{"compound": "orthorhombic hafnia (HfO2)", "space_group": "Pca21", "system": "pair made of a C substitutional on O and a C substitutional on O (CO–CO), charge -1, spin 1/2, on the O site with 4 Hf at a mean 2.18 Å and the O site with 4 Hf at a mean 2.18 Å, about C1 symmetry, nucleus: Hf with 6 O at 2.03 to 2.86 Å and 2 C at 2.16 to 2.19 Å, 2.19 Å from the atom with the most spin", "method": "DD-PBE0 on HSE06 geometries", "remark": "the electron may be partly the host's own", "net spin on the atom (in its Voronoi cell) [electrons]": 0.007}
{"compound": "cubic cobalt monosilicide (CoSi)", "space_group": "P213", "system": "isolated 1.86 nm thick (110) slab, 36 atomic layers, both faces Si-terminated and cut 0.58 Å above the next Co/Si layer, 300 K, current along [1-10]", "method": "RPBE on rescaled r²SCAN geometries", "remark": "not checked against measurements; functionals differ widely on its moments", "ballistic conductance per width (Fermi level shifted by -0.2 eV) [G₀/nm]": 7.37, "ballistic conductance per width (Fermi level shifted by -0.1 eV) [G₀/nm]": 5.17, "ballistic conductance per width (Fermi level shifted by +0.1 eV) [G₀/nm]": 4.28, "ballistic conductance per width (Fermi level shifted by +0.2 eV) [G₀/nm]": 4.94}